First-principles data

Zr2TiNi [P4mm] | DFT (PBEsol) | volume per atom: 17.5 A^3/atom
Heusler HfCo2Ga, uniaxially strained by -2% along [111] | AM05 | volume per atom: 12.9 A^3/atom
Nb2IrZn [P4/mmm] | N12 | volume per atom: 15.8 A^3/atom
Mg2Hg3SeTe4 [R3m] | MACE-MPA-0 (machine-learned potential) | volume per atom: 34.9 A^3/atom
HfSSe [P3m1] | rVV10 | volume per atom: 24.2 A^3/atom
K2SbBr5 [C2] | r2SCAN meta-GGA | volume per atom: 42.9 A^3/atom
SnSi3 [Pmma], -1% uniaxial strain along [001] | GFN1-xTB (tight binding) | volume per atom: 24.2 A^3/atom
CN [Pnnm], ε_biax = -1.5% in the (010) plane | PET-OMat-S (machine-learned potential) | volume per atom: 6.1 A^3/atom
D03 Cu3Al, ε_biax = +1% in the (111) plane | DFT (PBEsol) | volume per atom: 12.2 A^3/atom
YTlSSe [P-6m2], -3.6% uniaxial strain along [0001] | DFT (PBEsol) | volume per atom: 26.0 A^3/atom
ScHfAu4 [P4/mmm] | r2SCAN meta-GGA | volume per atom: 18.3 A^3/atom
Nb4Rh4Sn3Sb [P-43m] | DFT (PBEsol) | volume per atom: 19.2 A^3/atom